DFT results

We ran r²SCAN+rVV10 on tetragonal Ca2MgCu2 [P4/mbm] and found that its volume is 22.8 Å³ per atom.
We ran r2SCAN on orthorhombic Fe4Ag [Fmmm] and found that its formation energy is 0.16 eV per atom.
When the (10-13) face of hexagonal Lu4AlN3 [P63/mmc] is calculated with r²SCAN+rVV10 (remark: perhaps lowered by a distortion), the surface energy is 1.97 J/m².
We ran HSE06 on MgHg3S4 [I-42m] and found that its formation energy is -0.57 eV per atom.
When L11 PdPt [R-3m] is calculated with r²SCAN+rVV10 (remark: the magnetic order is undecided), the largest atomic moment is 0.36 μB, the magnetisation is 0.26 T, the size of the spin polarisation at Fermi level is 26 % and the lead of parallel spins over the best other order is 2 meV per magnetic atom.
We ran HSE06 on orthorhombic BaCaSn [Pnma] and found that its formation energy is -0.77 eV per atom.
We ran r2SCAN on the (103) face of tetragonal LaCuOTe [P4/nmm] and found that its surface energy is 0.65 J/m².
When tetragonal Zr4NbGa3 [I4/mcm] is calculated with r2SCAN, the bulk modulus is 123 GPa.